Calculated properties

## Zr(NMe2)4 adsorbed on bare monoclinic HfO2(001), intact molecule, surface coverage 0.95 nm^-2
ωB97M-V//r2SCAN+rVV10 results
remark: not checked against measurements; partly dissociated, with a bond stretched by over 18%; the clean slab may have lower forms
adsorption energy (negative if bound): -5.56 eV

## m-ZrO$_2$, complex formed by chlorine at the oxygen position and a fluorine interstitial, energetically preferred configuration in each charge state
DD-r2SCAN results
remark: not checked against measurements
relaxation volume for q = +2, E$_F$ at the VBM: 18.8 Å³
relaxation volume in charge state +2 with the Fermi level at the conduction band minimum: 19.4 Å³
dΔE_f/dε for (001) in-plane biaxial strain (positive in tension), q = +2, ε$_F$ = 0 at the VBM: -13 meV/%
strain derivative of the defect formation energy under uniaxial tension along [100], charge state +2, Fermi level at the VBM: -79 meV/%

## short-circuited Mo(110)/Hf$_{0.5}$Zr$_{0.5}$O$_2$(001)/Mo(110) capacitor with a polar Pca2_1 film, 8 cation planes thick, ordered alloy, bcc Mo strained to fit the film, single domain, polarization counted from cubic fluorite, with In in place of all the outermost cations and 1/2 O removed for each outermost cation at its top interface, polarized toward the top interface, at the interface that the polarization points away from
r2SCAN+rVV10 results
remark: not checked against measurements; an interface reacted
surface density of contacts between the film's O and the electrode's Mo: 18.9 per nm²
min. contact length (film O to electrode Mo): 2.06 Å
average contact length d$_{avg}$ from oxygen in the film to molybdenum in the electrode: 2.18 Å
surface density of contacts between the film's Hf and the electrode's Mo: 12.6 per nm²
min. contact length (film Hf to electrode Mo): 2.95 Å
average contact length d$_{avg}$ from hafnium in the film to molybdenum in the electrode: 3.42 Å

## the reaction CHCHCCHCHCHCC* + O* → CHCHCCCHCHCC* + OH* on Rh(100)
rev-vdW-DF2 results
C–H distance in the transition state, breaking bond: 1.54 Å
H-O separation at the saddle point for the nascent bond: 1.14 Å
ν$_{imag}$ of the transition state (magnitude, slab frozen): 924 cm-1
Q$_{ads}$^TS (Bader, net): -1.48 e
ZPE(TS) − ZPE(reactant state): -0.15 eV

## densified glassy SiO$_2$, reaction Si-O + NH3 → Si-NH2 + H-O of one molecule with one Si-O bond, one bond selected for low E$_{product}$, r = 1.63 Å, θ(Si–O–Si) = 138°, nearest neighbors of attacked Si: 4 O, of leaving O: 2 Si
transition-state theory on r2SCAN+rVV10 results
remark: not checked against measurements; the glass is a bond-switching model; other bonds change too; no tunnelling or back reaction
base-10 logarithm of the per-bond reaction rate in s⁻¹ under equilibrium with the gas phase (p = 1 bar, T = 400 °C): -4.8
base-10 logarithm of the per-bond reaction rate in s⁻¹ under equilibrium with the gas phase (p = 1 bar, T = 900 °C): -0.8

## Si(111) with every top Si atom bearing a single F, etch step (*Si)SiF3 + Cl(g) → *Si• + SiClF3(g) (Cl• breaking the last Si-Si back bond; once the site has reacted with 2 F2), 1.15 nm² slab cell
HSE06-D3(BJ)//r2SCAN+rVV10 with a ωB97M-V cluster correction results
remark: r2SCAN+rVV10 missed its lab check on barriers; an adsorbed atom starts beneath the surface; its electronic state is in doubt; semilocal DFT tends to lower or remove radicals' barriers; without the halogen atom's spin-orbit coupling
TS energy relative to separated reactants: 0.30 eV

## the reaction MoO(acac)2* → MoO(acac)* + acac* on Mo(111), acac: acetylacetonate
r2SCAN+rVV10//rev-vdW-DF2 results
remark: this method puts whole depositions too far uphill
ΔE$_r$ (each adsorbed species calculated separately): -0.51 eV

## GaAs (space group F$\bar{4}$3m), As_Ga antisite at the As core of the Lomer edge dislocation, Burgers vector 1/2⟨110⟩, line along ⟨110⟩, glide plane (001), core structure: 5/7 ring, one defect per 16.0 Å of line
HSE06 on r2SCAN geometries results
remark: not checked against measurements; the crystal between the cell's cores is strongly sheared
thermodynamically stable defect charge state at the core, E$_F$ at 47% of the band gap above the VBM: 0.00 e
stable q (bulk site, E$_F$ 47% of the way from VBM to CBM): 1 e
Fermi level above the bulk VBM at which the defect in the bulk changes between charge states +2 and +1: 0.50 eV
Fermi level above the bulk VBM at which the defect in the bulk changes between charge states +1 and 0: 0.86 eV

## AuAl$_2$ (space group Fm$\bar{3}$m), hafnium at the gold position, chemical potentials bounded by the elemental phases or spontaneous vacancy formation, competing compounds not considered
PBEsol on r2SCAN geometries results
remark: not checked against measurements
solution energy of Hf under Au-rich conditions, relative to bulk Hf: 3.81 eV
solution energy of Hf under Al-rich conditions, relative to bulk Hf: 2.45 eV

## w-Al$_{0.67}$Sc$_{0.33}$N:(Hf,C) with Hf substituting 8.33% of cations and C substituting 8.33% of anions, zero stress, one Al$_{28}$Sc$_{16}$Hf$_4$C$_4$N$_{44}$ special quasirandom structure (SQS)
LDA results
longitudinal acoustic velocity along c (open circuit): 7.47 km/s

## initial complex of Al(C$_2$H$_5$)$_2$Cl with Zn(C$_2$H$_5$)$_2$ on the gas-phase ligand-exchange pathway to Al(C$_2$H$_5$)$_3$ + Zn(C$_2$H$_5$)Cl, multiplicity: singlet
PW6B95-D3(BJ)//ωB97X-D3(BJ) results
remark: not checked against measurements
enthalpy minus the summed enthalpies of the isolated reactants, all at 298 K: -57.9 kJ mol⁻¹

## amorphous Ga-Zn mixed oxide with a molar Ga-to-Zn ratio of 1:5, O atom (bonded to 4 Zn; 3.08 Å from the defect) at interstitial H (charge -1; as H on metal; nearest metals Zn at 1.7 Å, Zn at 1.8 Å, Zn at 2.9 Å, Zn at 3.0 Å and Ga at 3.1 Å)
LAK on r2SCAN geometries results
remark: such values missed their lab check; a learned potential made the glass; usually not the lowest form at this charge
¹⁷O QCC (C_Q): 2.37 MHz

## zircon-type HfSiO$_4$, complex formed by fluorine at the oxygen position and titanium at the hafnium position, net charge +1 e
r2SCAN results
remark: such values missed their lab check, which had only other elements; the frozen core may make Hf's shifts 10 to 20% too large
initial-state Hf 4f core-level shift ΔE$_B$ with respect to the perfect crystal for the atom at 2.9 Å from the defect centre: 0.55 eV

## gaseous WO2(OH)(OtBu), name: (tert-butoxo)(hydroxo)dioxotungsten
binary-encounter-Bethe (BEB) theory on G0W0 levels//ωB97X-D3(BJ) results
remark: not checked against measurements
total electron impact ionisation cross-section at 100 eV: 22.0 Å²
total electron impact ionisation cross-section at 200 eV: 18.2 Å²
total electron impact ionisation cross-section at 500 eV: 11.1 Å²
total electron impact ionisation cross-section at 1000 eV: 6.81 Å²

## TaN (space group P$\bar{6}$2m), Fe in solid solution, chemical potentials bounded by the elemental phases or spontaneous vacancy formation, competing compounds not considered
r2SCAN results
remark: not checked against measurements; may not be converged with the cell's size; this route is in doubt
equilibrium interstitial diffusion activation energy Q in the Ta-rich limit, measured from its lowest-energy site: 5.94 eV
equilibrium interstitial diffusion activation energy Q in the N-rich limit, measured from its lowest-energy site: 8.64 eV

## bare Ru(0001), band of the up-and-down vibration of H bonded to three Ru (mixed with the in-plane vibration of H bonded to three Ru; one mode per cell) at the reacting site before the step SiH3* → SiH2* + H* (earlier: SiH4 dissociates at its bond to H), 1.0 nm² cell
r2SCAN+rVV10 results
remark: not checked against measurements; other bonds also changed, which the equation doesn't show
I$_{IR}$ per cell (E ⊥ surface): 0.0 km/mol

## parallel-stacked bilayer WSi$_2$N$_4$ (AbBcBbA BcCaCcB), +2% in-plane biaxial strain, sites labeled bottom to top, uppercase for anions and lowercase for cations
optB86b-vdW results
remark: not checked against measurements
E$_{VBM}$ − E$_{vac}$ (top side): -4.944 eV
CBM energy referenced to the top-surface vacuum level: -3.533 eV

## amorphous In-Ga mixed oxide with a molar In-to-Ga ratio of 2:1, O atom (bonded to 1 In and 2 Ga; 2.87 Å from the defect) at an O vacancy holding two H (charge 0; as two H on metals; the missing O was bonded to 1 In and 2 Ga; nearest metals Ga at 1.9 Å, Ga at 2.0 Å, In at 2.5 Å, In at 3.1 Å and In at 3.3 Å)
r2SCAN results
remark: such values missed their lab check; a learned potential made the glass
¹⁷O QCC (C_Q): 5.47 MHz
quadrupolar asymmetry parameter η$_Q$: 0.42

## Si on the Cu site at the CSL interface between Al-terminated θ-CuAl$_2$(001) and N-terminated TaN(0001) in the WC structure, area per solute 1.08 nm², supercell with 3:15 surface cells, rotation angle 15°, in-plane strains in TaN of 0.1% and -3.7%
RPBE results
remark: not checked against measurements; an idealized interface, with no sites tried inside the TaN
segregation energy at the most stable site, relative to a substitutional site in bulk CuAl$_2$ (negative = favorable segregation): -0.42 eV

## CoSi2 (space group Fm-3m), fluorite-type structure, in shear on (110) along [001], other stresses relaxed
RPBE results
true shear stress at a shear strain of 1.4%: 1.20 GPa
true shear stress at a shear strain of 3.5%: 2.94 GPa
true shear stress at a shear strain of 7%: 5.30 GPa
true shear stress at a shear strain of 10.5%: 6.70 GPa

## hydroxylated α-Al$_2$O$_3$(0001) with a bridging OH density of 15.3 nm⁻², band of the O-H stretch of OH bonded to two Al (one mode per cell) at the reacting site after the step O-H* + RuCp2 → O-Ru(C5H5)* + CpH, 1.4 nm² per periodic cell
r2SCAN+rVV10 results
remark: not checked against measurements; the product may have lower forms
I$_{IR}$ per cell (E ⊥ surface): 6.8 km/mol

## fourth transition state in the aqueous cleavage of the Ge-O bond of GeF3-OSi(OH)3 (a cluster model of a silicate of Ge) by HF with H3O⁺, 3 further explicit waters, etchant at 1 mol/L, its parts already together, associative path; at this point: H transfer
B3LYP-D4/C-PCM results
length of the Ge–O bond to the leaving group: 2.014 Å
absolute value of the imaginary frequency: 348 cm-1

## one silicon atom on free-standing monolayer hexagonal BN with a B monovacancy whose 3 surrounding atoms are replaced by O
r2SCAN+rVV10 results
remark: barely checked against measurements
E$_{ads}$ at the preferred site (vs. isolated atom, > 0 if bound): 0.76 eV
energy of the most stable site referenced to the pristine-sheet adatom: -0.02 eV

## pristine (10$\bar{1}$0)-oriented slab of wurtzite-phase ZnO, C atom (in C2H5S; bonded to 2 H, C and S) of reacted EtSH (split into C2H5S (on Zn) and H (on O)), adsorbed at an areal density of 0.75/nm²
PBEsol ΔSCF on r2SCAN+rVV10 geometries results
remark: its lab check passed, but had no case like this; other products may be lower
C 1s core ionization energy (relative to the vacuum level of the surface with no adsorbate, calibrated using one experimental peak): 290.30 eV

## gaseous Rh(acac)(C2H4), name: (acetylacetonato)(ethylene)rhodium
binary-encounter-Bethe (BEB) theory on Hartree-Fock orbitals with an ωB97M-V threshold results
remark: not checked against measurements
total electron impact ionisation cross-section at 8 eV: 0.125 Å²
total electron impact ionisation cross-section at 10 eV: 0.651 Å²

## wurtzite GaN (space group P63mc), As on N's site next to Be on Ga's site, charge +1, Cs symmetry, local vibrational mode: the highest of 7
RPBE at r2SCAN's lattice results
remark: the structure may be metastable in r2SCAN; the structure changed as it relaxed; may lie within the host's longitudinal optical band
wave number within the harmonic approximation: 794 cm-1

## SiI$_2$OCH(CH$_3$)$_2$ adsorbed on Ti$_5$Si$_3$(0001) exposing both Si and Ti atoms
rev-vdW-DF2 results
remark: this method missed its lab check; the program warned about an electronic state; some starts fell apart, so it may be short-lived
E$_f$ vs. CH$_4$(g), H$_2$O(g), SiH$_4$(g), HI(g) and H$_2$(g): -3.57 eV

## β-Si$_3$N$_4$, carbon interstitial, q = -2, w/o free-carrier scattering, directional avg.
r2SCAN + T-matrix and Boltzmann transport results
remark: this method missed its lab check on dopants that give free carriers; the defect's scattering is probably a little low; rough, as it's largely extrapolated to long waves; this method makes the pure crystal's conductivity far too high
phonon thermal conductivity at room temperature and a defect density of 1 × 10²¹ cm⁻³: 27.6 W m-1 K-1

## gaseous Hf(SiHCl2)I3
ωB97X-D3(BJ) results
dipole moment: 1.68 D

## a-InGaZnO (In:Ga:Zn = 3:1:2), nearest metal to an H on metal at interstitial H (charge -1)
LAK ΔSCF on r2SCAN geometries results
remark: not checked against measurements; a learned potential made the glass; some sites aren't minima in HSE06; some sites include a lasting rearrangement of the glass; most sites probably have a lower form
1-standard-deviation spread of the Ga 2p XPS chemical shift over the 5 sites at which that atom is gallium: 0.21 eV
1-standard-deviation spread of the Zn 2p XPS chemical shift over the 13 sites at which that atom is zinc: 0.23 eV

## cleavage of SiH$_4$* into SiH$_3$* + H* on a tetragonal MoSi$_2$(112) slab terminated by Si and pre-covered by 1.8 C$_6$H$_6$ per nm², slab cell with a surface area of 1.65 nm²
harmonic transition-state theory on optB88-vdW//rev-vdW-DF2 results
remark: the same calculation in rev-vdW-DF2 missed its lab check on clean surfaces' barriers
log10 of the forward rate constant in s⁻¹ at 200 °C: 6.3
log10 of the forward rate constant in s⁻¹ at 300 °C: 7.1
log10 of the forward rate constant in s⁻¹ at 400 °C: 7.7
base-10 logarithm of the reaction probability per incident gas molecule at 300 °C, if not blocked by the layer: -3.5

## a bilayer of MoSiGeN4 (N-Si-N-Mo-N-Ge-N from the bottom) in AbBcBbA CbBaBbC stacking, sites lettered from the bottom, anions in capitals
LDA results
remark: not checked against measurements
energy above the AbBcBbA BaAcAaB stacking: 43.72 meV per unit cell
van der Waals gap (distance between facing atomic planes): 3.103 Å
electrostatic potential offset between vacuum plateaus (top minus bottom): -1020.8 mV
interlayer shear phonon frequency with the layers treated as rigid: 7.1 cm-1
rigid-layer LBM frequency: 21.9 cm-1